Simulation summary

r²SCAN+rVV10 predicts that (0001)-oriented wurtzite Al$_{0.67}$Sc$_{0.33}$N between shorted (110)-oriented molybdenum electrodes (8 cation planes thick, ordered alloy with zigzag chains of the rarer cation, bcc Mo strained to fit the film, single domain, with 1/3 O added for each outermost cation at its top interface, polarized away from the top interface) (remark: not checked against measurements; an interface reacted; includes any change in the interface's reconstruction) has an uncorrected change in energy on oxygen uptake by the stoichiometric interface, with O$_2$ at 0 K as reference of -3.46 eV per O added.

PBEsol with a finer k-mesh on r²SCAN+rVV10 geometries predicts that a polar Pca2_1 Hf$_{0.5}$Zr$_{0.5}$O$_2$(001) slab between two RuAl(110) electrodes held at the same potential (8 cation planes thick, ordered alloy, CsCl-type RuAl strained to fit the film, abrupt single-domain model, polarization counted from cubic fluorite, with 1 O added for each outermost cation at its top interface, polarized away from the top interface) (remark: not checked against measurements; an electrode reconstructed; includes any change in the interface's reconstruction) has an uncorrected change in energy on oxygen uptake by the stoichiometric interface, with O$_2$ at 0 K as reference of -3.32 eV per O added.

PBEsol with a finer k-mesh on r²SCAN+rVV10 geometries gives a shorted capacitor of polar (Pca21) Hf0.5Zr0.5O2 (001) between O-ended IrO2(100) electrodes (8 cation planes thick, ordered alloy, rutile IrO2 strained to fit the film, abrupt single-domain model, polarization counted from cubic fluorite, with 1/2 O added for each outermost cation at its top interface, polarized toward the top interface) (remark: not checked against measurements; an electrode reconstructed; the reference film became distorted at an interface; includes any change in the interface's reconstruction) an uncorrected change in energy on oxygen uptake by the stoichiometric interface, with O$_2$ at 0 K as reference of -0.96 eV per O added.